Simulation summary

Within r2SCAN meta-GGA, a neutral Pd vacancy (site 1 of 4) in Cr2Pd9Sb (space group P4/mmm) (24-atom cell) is found to have a DOS near E_F (about ±0.4 eV) of 0.907 states/eV per atom, a spin polarisation in the vicinity of the Fermi level of 44.27 %, a total spin moment per cell of 13.56 Bohr magnetons and a largest local magnetic moment (spin contribution) of 3.522 Bohr magnetons.
B substituting for C (site 1 of 4) in Si7C4Ge3 (space group P1) (1 in 8) was studied in DFT (PBEsol), where its DOS near E_F (about ±0.4 eV) equals 0.129 states/eV per atom.
A substitutional Mg impurity at the Si site (next to 6 Si) in rhombohedral GeSi7 (space group R-3m) (on 1 of 28 sublattice sites) was studied in SCAN, where its DOS near E_F (about ±0.4 eV) equals 0.466 states/eV per atom.
Within WC, monoclinic Nb3AsS6 (space group P2_1/m) is found to have a DOS near E_F (about ±0.4 eV) of 0.468 states/eV per atom.